{"formula": "zinc-blende GeSi", "sg": "F-43m", "case": "Fe on Ge's site, ordered model, neutral", "xc": "PBEsol (partly with r²SCAN force constants) + T-matrix and Boltzmann transport", "remark": "the same calculation in r2SCAN missed its lab check; from a small supercell, whose images affect the defect strongly; the real, disordered material conducts heat much less well", "lattice thermal conductivity at 300 K (1e17 defects/cm³) [W/(m K)]": 109, "lattice thermal conductivity at 300 K (1e18 defects/cm³) [W/(m K)]": 108, "lattice thermal conductivity at 300 K (1e19 defects/cm³) [W/(m K)]": 101, "lattice thermal conductivity at 300 K (1e20 defects/cm³) [W/(m K)]": 67.9, "lattice thermal conductivity at 300 K (1e21 defects/cm³) [W/(m K)]": 27.9}
{"formula": "AlSb", "case": "H_i, defect charge -1, concentration 1e20 cm⁻³, carrier-phonon scattering not included", "xc": "PBEsol (partly with r²SCAN force constants) + T-matrix and Boltzmann transport", "remark": "the same calculation in r2SCAN missed its lab check on dopants that give free carriers; the defect's scattering is probably a little low", "lattice thermal conductivity at 300 K (free paths limited by boundaries to 20 nm) [W/(m K)]": 3.64, "lattice thermal conductivity at 300 K (free paths limited by boundaries to 100 nm) [W/(m K)]": 7.16, "lattice thermal conductivity at 300 K (free paths limited by boundaries to 1000 nm) [W/(m K)]": 13.7}
{"formula": "ZnInGaO4", "sg": "#160", "case": "vanadium-on-Zn substitution, ordered structure, charge state +3, phonon-carrier scattering neglected, defect concentration 1×10²⁰ cm⁻³, directionally averaged", "xc": "r²SCAN + T-matrix and Boltzmann transport", "remark": "this method missed its lab check on dopants that give free carriers; the defect's scattering is probably a little low; the real, disordered material conducts heat much less well", "lattice thermal conductivity at 300 K (free paths limited by boundaries to 20 nm) [W/(m K)]": 4.45, "lattice thermal conductivity at 300 K (free paths limited by boundaries to 100 nm) [W/(m K)]": 6.97, "lattice thermal conductivity at 300 K (free paths limited by boundaries to 1000 nm) [W/(m K)]": 11.3}
{"formula": "3C-SiC", "case": "Pt_C, defect charge +2, concentration 1e20 cm⁻³, carrier-phonon scattering not included", "xc": "r²SCAN + T-matrix and Boltzmann transport", "remark": "this method missed its lab check on dopants that give free carriers", "lattice thermal conductivity at 300 K (with only the defect's mass change) [W/(m K)]": 165}
{"formula": "Ge", "case": "H_Ge, q = -3, off-site relaxation to a geometry resembling H_i + neighboring vacancy, w/o free-carrier scattering", "xc": "r²SCAN + T-matrix and Boltzmann transport", "remark": "this method missed its lab check on dopants that give free carriers; rough, as it's largely extrapolated to long waves; rough, as its electronic state depends on the k-points; rough, as an atom is too loosely held to be harmonic; sensitive to a small gap between the defect's levels", "lattice thermal conductivity at 300 K (1e21 defects/cm³) [W/(m K)]": 6.17}
{"formula": "β-Si3N4", "sg": "P63/m", "case": "vacancy on N's site, 6h N site, charge +1, no free-carrier scattering, 1e20 defects/cm³", "xc": "HSE06 (partly with r²SCAN force constants) + T-matrix and Boltzmann transport", "remark": "the same calculation in r2SCAN missed its lab check on dopants that give free carriers; the defect's scattering is probably a little low; this method makes the pure crystal's conductivity far too high; a lower structure may have been missed; this charge state may not be the stable one", "lattice thermal conductivity at 300 K (perpendicular to c) [W/(m K)]": 65.6, "lattice thermal conductivity at 300 K (along c) [W/(m K)]": 119}
{"formula": "diamond (C)", "case": "La_C, defect charge -1, concentration 1e20 cm⁻³, carrier-phonon scattering not included", "xc": "r²SCAN + T-matrix and Boltzmann transport", "remark": "this method missed its lab check on dopants that give free carriers", "lattice thermal conductivity at 300 K (with only the defect's mass change) [W/(m K)]": 512, "lattice thermal conductivity at 300 K (with only the defect's force-constant change) [W/(m K)]": 529}
{"formula": "InP", "case": "Li_i, defect charge +1, concentration 1e20 cm⁻³, carrier-phonon scattering not included", "xc": "PBEsol (partly with r²SCAN force constants) + T-matrix and Boltzmann transport", "remark": "the same calculation in r2SCAN missed its lab check on dopants that give free carriers; the defect's scattering is probably a little low", "lattice thermal conductivity at 300 K (with only the defect's force-constant change, as if it had no mass) [W/(m K)]": 34.8}
{"formula": "ZnO", "case": "As_Zn, +1 charge state, 1 × 10²⁰ defects per cm³, excluding scattering by free carriers, isotropic average", "xc": "r²SCAN + T-matrix and Boltzmann transport", "remark": "this method missed its lab check on dopants that give free carriers; the defect's scattering is probably a little low", "lattice thermal conductivity at 300 K (with only the defect's force-constant change) [W/(m K)]": 24.9}
{"formula": "zinc-blende AlAs", "sg": "F-43m", "case": "Zr on Al's site, charge +1, no free-carrier scattering, 1e20 defects/cm³", "xc": "HSE06 (partly with r²SCAN force constants) + T-matrix and Boltzmann transport", "remark": "the same calculation in r2SCAN missed its lab check on dopants that give free carriers", "lattice thermal conductivity at 300 K (with only the defect's mass change) [W/(m K)]": 50.9}
{"formula": "bixbyite In2O3", "sg": "Ia-3", "case": "interstitial Li, charge +1, no free-carrier scattering, 1e20 defects/cm³", "xc": "PBEsol (partly with r²SCAN force constants) + T-matrix and Boltzmann transport", "remark": "the same calculation in r2SCAN missed its lab check on dopants that give free carriers; the defect's scattering is probably a little low", "lattice thermal conductivity at 300 K (with only the defect's force-constant change, as if it had no mass) [W/(m K)]": 12.0}
{"formula": "alpha-Al2O3", "sg": "R-3c", "case": "Ge on Al's site, charge -3, Ge relaxed off the site, no free-carrier scattering, 1e20 defects/cm³", "xc": "r²SCAN + T-matrix and Boltzmann transport", "remark": "this method missed its lab check on dopants that give free carriers; the defect's scattering is probably a little low; may not be converged in the phonon mesh", "lattice thermal conductivity at 300 K (perpendicular to c) [W/(m K)]": 22.6, "lattice thermal conductivity at 300 K (along c) [W/(m K)]": 22.3}
{"formula": "GaAs", "case": "Si_As, defect charge -1, concentration 1e20 cm⁻³, carrier-phonon scattering not included", "xc": "HSE06 (partly with r²SCAN force constants) + T-matrix and Boltzmann transport", "remark": "the same calculation in r2SCAN missed its lab check on dopants that give free carriers; the defect's scattering is probably a little low", "lattice thermal conductivity at 300 K (with only the defect's force-constant change) [W/(m K)]": 43.3}
{"formula": "rutile SnO2", "sg": "#136", "case": "Al_Sn, defects of charge -1, no scattering by free electrons or holes, mean over crystal directions", "xc": "PBEsol (partly with r²SCAN force constants) + T-matrix and Boltzmann transport", "remark": "the same calculation in r2SCAN missed its lab check on dopants that give free carriers; the defect's scattering is probably a little low", "lattice thermal conductivity at 300 K (1e17 defects/cm³) [W/(m K)]": 38.4, "lattice thermal conductivity at 300 K (1e18 defects/cm³) [W/(m K)]": 38.3, "lattice thermal conductivity at 300 K (1e19 defects/cm³) [W/(m K)]": 37.4, "lattice thermal conductivity at 300 K (1e20 defects/cm³) [W/(m K)]": 31.7, "lattice thermal conductivity at 300 K (1e21 defects/cm³) [W/(m K)]": 17.1}
{"formula": "InAs", "case": "Si_i, q = +2, no scattering by free electrons or holes", "xc": "HSE06 (partly with r²SCAN force constants) + T-matrix and Boltzmann transport", "remark": "the same calculation in r2SCAN missed its lab check on dopants that give free carriers; the defect's scattering is probably a little low", "lattice thermal conductivity at 300 K (1e17 defects/cm³) [W/(m K)]": 27.2, "lattice thermal conductivity at 300 K (1e18 defects/cm³) [W/(m K)]": 27.0, "lattice thermal conductivity at 300 K (1e19 defects/cm³) [W/(m K)]": 25.1, "lattice thermal conductivity at 300 K (1e20 defects/cm³) [W/(m K)]": 17.7, "lattice thermal conductivity at 300 K (1e21 defects/cm³) [W/(m K)]": 9.13}
{"formula": "MgO", "case": "K_Mg, defect charge -1, concentration 1e20 cm⁻³, carrier-phonon scattering not included", "xc": "HSE06 (partly with r²SCAN force constants) + T-matrix and Boltzmann transport", "remark": "the same calculation in r2SCAN missed its lab check on dopants that give free carriers; the defect's scattering is probably a little low", "lattice thermal conductivity at 300 K (free paths limited by boundaries to 20 nm) [W/(m K)]": 16.5, "lattice thermal conductivity at 300 K (free paths limited by boundaries to 100 nm) [W/(m K)]": 25.8, "lattice thermal conductivity at 300 K (free paths limited by boundaries to 1000 nm) [W/(m K)]": 35.0}
{"formula": "zinc-blende GaP", "sg": "F-43m", "case": "O on P's site, charge -1, no free-carrier scattering, 1e20 defects/cm³", "xc": "PBEsol (partly with r²SCAN force constants) + T-matrix and Boltzmann transport", "remark": "the same calculation in r2SCAN missed its lab check on dopants that give free carriers; the defect's scattering is probably a little low; from a small supercell, whose images affect the defect strongly", "lattice thermal conductivity at 300 K (with only the defect's force-constant change) [W/(m K)]": 37.6}
{"formula": "Si", "case": "As_i, defect charge +1, concentration 1e20 cm⁻³, carrier-phonon scattering not included", "xc": "r²SCAN + T-matrix and Boltzmann transport", "remark": "this method missed its lab check on dopants that give free carriers", "lattice thermal conductivity at 300 K (free paths limited by boundaries to 20 nm) [W/(m K)]": 11.6, "lattice thermal conductivity at 300 K (free paths limited by boundaries to 100 nm) [W/(m K)]": 19.4, "lattice thermal conductivity at 300 K (free paths limited by boundaries to 1000 nm) [W/(m K)]": 27.6}
{"formula": "wurtzite GaN", "sg": "P63mc", "case": "Ti on Ga's site, charge +1, no free-carrier scattering, averaged over directions", "xc": "HSE06 (partly with r²SCAN force constants) + T-matrix and Boltzmann transport", "remark": "the same calculation in r2SCAN missed its lab check on dopants that give free carriers; the defect's scattering is probably a little low; from a small supercell, whose images affect the defect strongly", "lattice thermal conductivity at 300 K (1e17 defects/cm³) [W/(m K)]": 238, "lattice thermal conductivity at 300 K (1e18 defects/cm³) [W/(m K)]": 238, "lattice thermal conductivity at 300 K (1e19 defects/cm³) [W/(m K)]": 229, "lattice thermal conductivity at 300 K (1e20 defects/cm³) [W/(m K)]": 183, "lattice thermal conductivity at 300 K (1e21 defects/cm³) [W/(m K)]": 93.2}
{"formula": "AlN", "case": "Ti_Al, neutral spin-1/2 defects at 1×10²⁰ cm⁻³, direction-averaged", "xc": "PBEsol (partly with r²SCAN force constants) + T-matrix and Boltzmann transport", "remark": "the same calculation in r2SCAN missed its lab check; leaves out scattering by the defect's spin or reorientation; the force constants are rough; sensitive to a small gap between the defect's levels", "lattice thermal conductivity at 300 K (with only the defect's mass change) [W/(m K)]": 236, "lattice thermal conductivity at 300 K (with only the defect's force-constant change) [W/(m K)]": 167}
{"formula": "zinc-blende AlP", "sg": "F-43m", "case": "Ge on P's site, charge -1, no free-carrier scattering, 1e20 defects/cm³", "xc": "r²SCAN + T-matrix and Boltzmann transport", "remark": "this method missed its lab check on dopants that give free carriers; the defect's scattering is probably a little low", "lattice thermal conductivity at 300 K (free paths limited by boundaries to 20 nm) [W/(m K)]": 11.4, "lattice thermal conductivity at 300 K (free paths limited by boundaries to 100 nm) [W/(m K)]": 23.4, "lattice thermal conductivity at 300 K (free paths limited by boundaries to 1000 nm) [W/(m K)]": 40.0}
{"formula": "beta-Ga2O3", "sg": "#12", "case": "Si_Ga, tetrahedral Ga site, q = +1, free-carrier scattering neglected, defect concentration 1 × 10²⁰ cm⁻³, lattice parameters b < c < a", "xc": "r²SCAN + T-matrix and Boltzmann transport", "remark": "this method missed its lab check on dopants that give free carriers; the defect's scattering is probably a little low", "lattice thermal conductivity at 300 K (along a) [W/(m K)]": 13.0, "lattice thermal conductivity at 300 K (along b) [W/(m K)]": 20.0, "lattice thermal conductivity at 300 K (perpendicular to a and b) [W/(m K)]": 16.7}
{"formula": "zinc blende BP", "case": "O_i, charge-neutral", "xc": "HSE06 (partly with r²SCAN force constants) + T-matrix and Boltzmann transport", "remark": "the same calculation in r2SCAN missed its lab check; from a small supercell, whose images affect the defect strongly", "lattice thermal conductivity at 300 K (1e17 defects/cm³) [W/(m K)]": 534, "lattice thermal conductivity at 300 K (1e18 defects/cm³) [W/(m K)]": 520, "lattice thermal conductivity at 300 K (1e19 defects/cm³) [W/(m K)]": 436, "lattice thermal conductivity at 300 K (1e20 defects/cm³) [W/(m K)]": 246, "lattice thermal conductivity at 300 K (1e21 defects/cm³) [W/(m K)]": 110}